subsurface interstitial C under the Mo(100) surface, 1.3 C atoms/nm², most stable site 2.15 to 4.3 Å deep by rev-vdW-DF2 => height h of C above the top atoms of the bare surface -4.49 Å, C–Mo nearest-neighbour distance 1.96 Å, partial charge on C from Bader analysis -1.41 e
amorphous SiO2 with 4.1 OH per nm², band of the C-C stretch of CH3 bonded to C (mixed with the C-C stretch of CH2 bonded to C and Si; one mode per cell) at the reacting site after the step O-H* + Si(nPr)Cl3 → O-Si(nPr)Cl2* + HCl, 1.5 nm² cell by PBEsol (remark: one small patch, and a learned potential made the glass; the product may have lower forms) => average length of the stretching bonds 1.522 Å
the gas-phase silylation ZnCl2 + Si2Cl6 → Zn(SiCl3)Cl + SiCl4 by CCSD(T)//ωB97X-D3(BJ) (remark: not checked against measurements) => enthalpy change from reactants to products at 298 K 2.9 kJ mol⁻¹
amorphous InGaZnO4 of low density (4.75 g/cm³), O atom (neighbours Ga at 1.83 Å (which has 3 O), In at 2.03 Å (5 O), Zn at 2.10 Å (4 O); 3.14 Å from the defect) at an O vacancy (charge 0; the missing O was bonded to 1 In, 1 Ga and 1 Zn; nearest metals In at 1.6 Å, Ga at 1.7 Å, Zn at 1.8 Å, In at 3.7 Å and Zn at 4.0 Å), 1 eV broadening, energy scale calibrated to ZnO's measured peak by LAK with a full core hole on r²SCAN geometries (remark: not checked against measurements; a learned potential made the glass) => O K-edge absorption intensity at the top of peak 1 of 3 (as a cross section) 0.47 Mb, cross section at the 2nd of 3 maxima in the O K-edge NEXAFS 0.99 Mb, σ$_{peak}$ (O K-edge XAS, peak 3 of 3) 0.62 Mb
anatase TiO$_2$, substitutional iron on the titanium site, net spin 4 μB at charge 0 and 5 μB at charge -1 by HISS (remark: such values missed their lab check) => vertical photoluminescence energy for electron capture at charge 0 1.90 eV, E$_{abs}$ for electron photoemission to the conduction band from q = -1 (vertical) 4.37 eV
reaction SiF* → F* + Si* on Si-terminated NbSi2(10-12) precovered with 13.7 Si per nm², 1.53 nm² cell by RPBE//rev-vdW-DF2 (remark: not checked against measurements; the surface itself rearranges; the layer has a lower arrangement that the search missed) => energy of reaction with all species adsorbed separately -0.33 eV
Ge(100)-(2×1), with one H on each dimer atom, reaction Ge-H* + Ta(NMe2)5 → Ge-Ta(NMe2)4* + HNMe2 (ligand exchange on a hydrogen-ended surface), 1.28 nm² cell by ωB97M-V//r²SCAN+rVV10 (remark: not checked against measurements) => energy of adsorption before reaction, with negative values for bound states -0.99 eV, ΔE$_{rxn}$ from the separated reactants to the separated products -0.73 eV
4H-SiC in P63mc, vanadium (V, which isn't a vacancy) on Si's site, in its lowest form at each charge by HSE06 (remark: not checked against measurements) => relaxation volume in charge state -1 with the Fermi level at the valence band maximum 6.3 Å³, trace of the relaxation volume tensor for q = -1, E$_F$ at the CBM 5.9 Å³, strain derivative of the defect formation energy, dE_f/dε, for biaxial tension in the (001) plane, q = -1, E$_F$ at the VBM -157 meV/%, ∂E$_{form}$/∂ε for [100] uniaxial loading with free lateral relaxation, tensile strain positive, charge -1, Fermi energy at the VBM -62 meV/%